First-principles data

Al1 Co2 Ge2 in P-3m1, No. 164; PET-OMat-S (machine-learned potential); elastic constant C44: 56.58 GPa; Poisson's ratio (Hill average): 0.298; longitudinal speed of sound in a polycrystal: 5.698 km/s; transverse speed of sound in a polycrystal: 3.058 km/s; elastic Debye temperature: 425.0 K
Be1 Hg3 S4 in I-42m, No. 121; PET-OMat-S (machine-learned potential); elastic constant C44: 33.19 GPa; Poisson's ratio (Hill average): 0.318; longitudinal speed of sound in a polycrystal: 3.683 km/s; transverse speed of sound in a polycrystal: 1.902 km/s; elastic Debye temperature: 222.8 K
Hg1 K1 Rb1 Te1 in F-43m, No. 216; PBEsol; elastic constant C44: 12.30 GPa; Poisson's ratio (Hill average): 0.257; longitudinal speed of sound in a polycrystal: 2.369 km/s; transverse speed of sound in a polycrystal: 1.355 km/s; elastic Debye temperature: 135.8 K
Ba2PdCuP2 in P-6m2; PET-OMat-S (machine-learned potential); elastic constant C44: 27.56 GPa; Poisson's ratio (Hill average): 0.285; longitudinal speed of sound in a polycrystal: 4.156 km/s; transverse speed of sound in a polycrystal: 2.280 km/s; elastic Debye temperature: 261.2 K
Cu4Sb in I4/m; MACE-MPA-0 (machine-learned potential); elastic constant C44: 33.17 GPa; Poisson's ratio (Hill average): 0.383; longitudinal speed of sound in a polycrystal: 4.035 km/s; transverse speed of sound in a polycrystal: 1.758 km/s; elastic Debye temperature: 244.2 K
N5 Nb2 Ta3 in P-6m2, No. 187; SevenNet-0 (machine-learned potential); elastic constant C44: 144.0 GPa; Poisson's ratio (Hill average): 0.301; longitudinal speed of sound in a polycrystal: 6.669 km/s; transverse speed of sound in a polycrystal: 3.557 km/s; elastic Debye temperature: 531.8 K
Ge1 Si7 V1 W3 in P4mm, No. 99; PET-MAD-S 1.6 (machine-learned potential); elastic constant C44: 192.0 GPa; Poisson's ratio (Hill average): 0.160; longitudinal speed of sound in a polycrystal: 6.806 km/s; transverse speed of sound in a polycrystal: 4.331 km/s; elastic Debye temperature: 598.0 K
Ag2TlBSe4 in I-4; PET-OMAD-S (machine-learned potential); elastic constant C44: 21.73 GPa; Poisson's ratio (Hill average): 0.368; longitudinal speed of sound in a polycrystal: 3.551 km/s; transverse speed of sound in a polycrystal: 1.624 km/s; elastic Debye temperature: 190.8 K